First-principles data

InGaAlAs3 [P3m1] / PBE+D3(BJ) (remark: doubtful: it includes the strain energy of another functional's geometry) / formation energy -0.27 eV/atom
Mg2SnPCl3 [P4/mmm] / DFT (PBE) / density of states within about 0.4 eV of the Fermi level 0.116 states/eV per atom